Simulation summary

Q: What does rev-vdW-DF2 give for the reaction WH2Cp2* + H* → WHCp2* + H2* on W(110) (remark: the barrier may be far too high, as the path may not begin at the reactant's lowest pose)?
A: The TS W···H distance (bond cleavage) is 2.30 Å, the magnitude of the imaginary frequency at the transition state in the rigid-slab approximation is 524 cm⁻¹ and the net Bader charge on the adsorbate in the activated complex is -1.33 e.